Simulation summary

r2SCAN meta-GGA run on Hf4C3O in Cmmm, B_C center (site 1 of 2), substituted fraction x = 1/12 finished: mean density of states in a window of roughly ±0.4 eV centred on EF = 0.215 states/eV per atom
r2SCAN+D3(BJ)-ATM run on P4N6O (010) in Pnnm, slab thickness = 6.9 Å finished: surface energy σ = 1.27 J m⁻²